Calculated properties

* wurtzite gallium mononitride, Re atom occupying a Ga lattice site (Re_Ga), charge +2, spin 1, about C3v symmetry, nucleus: Ga with 4 N at 1.92 to 2.02 Å, 3.25 Å from the atom with the most spin, mean of 6 alike: PBEsol on HSE06 geometries nuclear quadrupole coupling constant (NQCC) of gallium-69 27.5 MHz, Voronoi spin population of the atom 0.017 electrons